With HISS, we obtain for a Cu dopant on a Mg site (Cu_Mg) in Ti₃MgC in Pm3̄m (substitution level 1/7) a density of states within about 0.4 eV of the Fermi level of 0.396 states/eV per atom.

Calculations on Zn₃RuLa₂ in R3̄m with vdW-DF-cx yield a density of states within about 0.4 eV of the Fermi level of 0.791 states/eV per atom.

With DFT-HSE06, we obtain for neutral Zn on the Cu site (Zn_Cu) (6-fold site) in ZnCu₅O₈ in F4̄3m (28-atom simulation cell) a density of states within about 0.4 eV of the Fermi level of 0.054 states/eV per atom, a spin polarisation near the Fermi level of -84.81 %, a net spin moment of the cell of 17 μB and a largest spin moment on one atom of 1.094 μB.

Calculations on InGa4PN3Sb in Cm with DFT-PBEsol yield a density of states within about 0.4 eV of the Fermi level of 0.149 states/eV per atom.

Calculations on a Br dopant on a Se site (Br_Se) in Sc₅SeS₄ in R3̄m (substitution level 1/4) with DFT-r2SCAN yield a density of states within about 0.4 eV of the Fermi level of 0.528 states/eV per atom.

Calculations on SnC in R-3m with DFT-PBEsol yield a density of states within about 0.4 eV of the Fermi level of 0.143 states/eV per atom.

Calculations on Mo₃Si₄ in I4/mmm with DFT-PBEsol yield a density of states within about 0.4 eV of the Fermi level of 0.260 states/eV per atom.

Calculations on a neutral S interstitial (Sᵢ) in Pt₄S₂Se₃Te₃ in P1 (24-atom simulation cell) with DFT (LDA) yield a density of states within about 0.4 eV of the Fermi level of 0.303 states/eV per atom.

With DFT-HSE06, we obtain for a Br dopant on a Se site (Br_Se) (8-fold site) in Pd₃Se₂ in Cmcm (substitution level 1/12) a density of states within about 0.4 eV of the Fermi level of 0.435 states/eV per atom.

With BLYP, we obtain for Ba3Pd2Zn4 in C2/m a density of states within about 0.4 eV of the Fermi level of 0.597 states/eV per atom.

With DFT-HSE06, we obtain for a neutral Ag-on-Pt antisite in PtPdAgGa in P4mm (32-atom cell) a density of states within about 0.4 eV of the Fermi level of 0.215 states/eV per atom.

Calculations on Ir₆WTa in P4/mmm with DFT-PBEsol yield a density of states within about 0.4 eV of the Fermi level of 0.468 states/eV per atom.